Computed values

formula, system, functional, remark, "(0/-1) transition level above the valence band maximum under +2% biaxial (001) in-plane strain, for the lowest-energy orientation [eV]"
silicon, "S-vacancy complex (V_Si–S_Si), most stable geometry for each charge state", hybrid DFT (HSE06), the spin is unsure; a charge isn't stable at this strain, 0.914